[LDA] perovskite LaAlO3, (001) film at +2% biaxial strain, space group Imma, pseudocubic axes a ≤ b, single domain at 0 K and fixed strain (remark: not checked against measurements): orientationally averaged static dielectric constant = 28.1, out-of-plane ε(0) = 23.5, static κ along the a axis = 30.4, static dielectric tensor component εbb = 30.4, total (ionic + electronic) dielectric constant in the c direction = 23.5
[PBEsol] polar Pca2₁ HfO₂ containing Al on 12.5% of cation sites together with compensating O-site vacancies on 3.12% of O sites, (111) film at -2% biaxial strain, one quasi-random Hf28Al4O62 cell (remark: not checked against measurements; a more distorted form of the stress-free polar phase is lower): tr(ε^S)/3 (static, relative) = 24.0, through-thickness static dielectric constant at fixed strain = 26.8, average high-frequency dielectric constant ε∞ = 4.92, static dielectric constant for E ∥ a (long axis), clamped cell = 18.7, static dielectric tensor component ε22 at constant strain = 24.6, static dielectric tensor component ε33 at fixed strain, with 3 along the polar axis c = 28.7
[PBEsol] lanthanum–titanium co-doped tetragonal ZrO₂ (P42/nmc), on 6.25% and 3.12% of cation sites respectively, with 1.56% of O sites vacant as compensation, stress-free, one quasi-random Zr29La2TiO63 cell (remark: the same calculation in r2SCAN+rVV10 missed its lab check): tr(ε^S)/3 (static, relative) = 44.6, lowest principal clamped static permittivity ε^S = 24.8, intermediate principal static κ at fixed strain = 48.7, ε_max^S (static, largest principal value) = 60.4
[LDA] yttrium-doped monoclinic ZrO₂ (P21/c) with a dopant cation fraction of 6.25%, compensating oxygen vacancies at a site fraction of 1.56% and the dopants filling neighboring cation planes one by one along the polar phase's c direction, stress-free, Zr30Y2O63 cell: tr(ε^S)/3 (static, relative) = 19.0, average high-frequency dielectric constant ε∞ = 5.19, lowest principal clamped static permittivity ε^S = 16.0, intermediate principal static κ at fixed strain = 19.6, ε_max^S (static, largest principal value) = 21.5
[r2SCAN+rVV10] polar Pca2₁ Hf₀.₅Zr₀.₅O₂ containing In on 12.5% of cation sites together with compensating O-site vacancies on 3.12% of O sites, stress-free, one quasi-random Hf14Zr14In4O62 cell: tr(ε^S)/3 (static, relative) = 26.6, static dielectric constant for E ∥ a (long axis), clamped cell = 19.8, static dielectric tensor component ε22 at constant strain = 24.9, static dielectric tensor component ε33 at fixed strain, with 3 along the polar axis c = 35.0
[PBEsol] TiO₂ (anatase), (001) film at +2% biaxial strain, space group I41/amd, the ideal anatase cell's axes a ≤ b, single domain at 0 K and fixed strain (remark: the same calculation in r2SCAN+rVV10 missed its lab check): orientationally averaged static dielectric constant = 97.8, out-of-plane ε(0) = 28.3, static κ along the a axis = 133, static dielectric tensor component εbb = 133, total (ionic + electronic) dielectric constant in the c direction = 28.3
[r2SCAN+rVV10 with PBEsol's Born charges and ε∞] rutile TiO2 with 2 In for Ti and 1 Mo for Ti in 8 formula units, lowest arrangement found, stress-free, space group Imm2, the ideal rutile cell's axes a ≤ b, single domain at 0 K and fixed strain (remark: this method missed its lab check; the cell is polar, so this may be a frozen ferroelectric's response; undoped rutile TiO2 comes out much too soft): orientationally averaged static dielectric constant = 55.5, static κ along the a axis = 60.1, static dielectric tensor component εbb = 60.1, total (ionic + electronic) dielectric constant in the c direction = 46.4
[PBEsol] rutile modification of TiO₂, (110) film strained 25% of the way to the lattice of MoO2, space group Imma, the ideal rutile cell's axes a ≤ b, single domain at 0 K and fixed strain (remark: the same calculation in r2SCAN+rVV10 missed its lab check; undoped rutile TiO2 comes out much too soft): orientationally averaged static dielectric constant = 224, out-of-plane ε(0) = 185, static κ along the a axis = 166, static dielectric tensor component εbb = 166, total (ionic + electronic) dielectric constant in the c direction = 341
[PBEsol] Ce-substituted Hf₀.₅Zr₀.₅O₂ (monoclinic, P21/c) with a Ce cation fraction of 6.25%, clamped to the polar phase's (001) plane at -3% biaxial strain, in its own lowest orientation, one quasi-random Hf15Zr15Ce2O64 cell (remark: not checked against measurements): tr(ε^S)/3 (static, relative) = 19.2, ε⊥ at constant strain (long axis ∥ film normal, twofold axis in the film plane) = 16.5, average high-frequency dielectric constant ε∞ = 5.32, lowest principal clamped static permittivity ε^S = 16.3, intermediate principal static κ at fixed strain = 19.8, ε_max^S (static, largest principal value) = 21.3
[HSE06] charge-compensated Fe-doped tetragonal ZrO₂ (P42/nmc) with Fe on 6.25% of cation sites and vacancies on 1.56% of O sites, stress-free, one quasi-random Zr30Fe2O63 cell (remark: the same calculation in r2SCAN+rVV10 missed its lab check; the cell is held, and may deform if free): tr(ε^S)/3 (static, relative) = 50.9, lowest principal clamped static permittivity ε^S = 19.8, intermediate principal static κ at fixed strain = 57.0, ε_max^S (static, largest principal value) = 75.8
[r2SCAN+rVV10] monoclinic P21/c Hf₀.₂₅Zr₀.₇₅O₂ with uncompensated V_O on 3.12% of the O sites, stress-free, one quasi-random Zr24Hf8O62 cell (remark: not checked against measurements): tr(ε^S)/3 (static, relative) = 19.4, average high-frequency dielectric constant ε∞ = 5.38, lowest principal clamped static permittivity ε^S = 15.8, intermediate principal static κ at fixed strain = 20.4, ε_max^S (static, largest principal value) = 22.1
[r2SCAN+rVV10 with PBEsol's Born charges and ε∞] Ba-substituted perovskite SrZrO₃ (2 Ba on Sr sites per 8 formula units), one quasi-random cell, stress-free, space group P21/m, pseudocubic axes a ≤ b ≤ c, single domain at 0 K and fixed strain (remark: this method missed its lab check): orientationally averaged static dielectric constant = 37.9, static κ along the a axis = 38.7, static dielectric tensor component εbb = 40.6, total (ionic + electronic) dielectric constant in the c direction = 34.3